Formula	Symmetry	Theory	In-site bond length averaged over the 6 nearest neighbours [angstrom]
Na<sub>2</sub>InScSeS<sub>3</sub>	Pm	DFT-r2SCAN	2.669